Calculated properties

| formula | space group | system | functional | remark | surface energy [J m-2] | expt. |
|---|---|---|---|---|---|---|
| AlLiSi | P4/nmm | (001) surface, 19.9 Å film | rev-vdW-DF2 | doubtful: it includes the strain energy of another functional's geometry | 0.55 | - |
| AlIr | R-3m | (11-20) surface, 5.6 Å film | PBE | doubtful: it includes the strain energy of another functional's geometry | 2.05 | - |
| Au | Fm-3m | (001) surface, 8.2 Å film | PBE+D3 | doubtful: it includes the strain energy of another functional's geometry | 1.99 | Au (fcc, Fm-3m): mean surface energy 1.4 J/m² (solid surface tension) |
| HILi₂O | Pnma | (001) surface, 13.0 Å film | MACE-MPA-0 (machine-learned potential) | - | 0.21 | - |
| trigonal dititanium carbide | R-3m | (11-20) surface, 7.7 Å film | PET-MAD-S 1.6 (machine-learned potential) | - | 3.16 | - |
| AlCu₂GaO₄ | Pnnm | (001) surface, 7.3 Å film | PBEsol | - | 1.27 | - |
| Ta2W3Mo | Cmm2 | (010) surface, 6.8 Å film | PET-OMat-S (machine-learned potential) | - | 2.86 | - |
| thortveitite-type cadmium pyrovanadate | - | (110) surface, 16.3 Å film | PET-OMat-S (machine-learned potential) | - | 0.36 | - |
| bcc iron | Im-3m | (001) surface, 14.2 Å film | MACE-MPA-0 (machine-learned potential) | - | 2.50 | Fe (α (bcc), Im-3m): mean surface energy 2.2 J/m² |
| ZrTiS2 | P4mm | (110) surface, 9.8 Å film | LDA | doubtful: it includes the strain energy of another functional's geometry | 0.84 | - |
| CoFeScTa | P4mm | (110) surface, 8.7 Å film | r2SCAN | doubtful: it includes the strain energy of another functional's geometry | 2.23 | - |
| Fe₃Ni₂ | C2/m | (100) surface, 11.6 Å film | PBEsol | doubtful: it includes the strain energy of another functional's geometry | 2.76 | - |
| Li3Cl2I | I4/mmm | (100) surface, 7.8 Å film | LDA | - | 0.24 | - |
| L12 AuCu₃ | Pm-3m | (111) surface, 8.6 Å film | PBEsol | - | 1.39 | - |
| ReSTe | F-43m | (001) surface, 15.3 Å film | RPBE | doubtful: it includes the strain energy of another functional's geometry | 0.40 | - |
| O₆Sr₂TiZr | I4/m | (100) surface, 11.2 Å film | r2SCAN | - | 1.19 | - |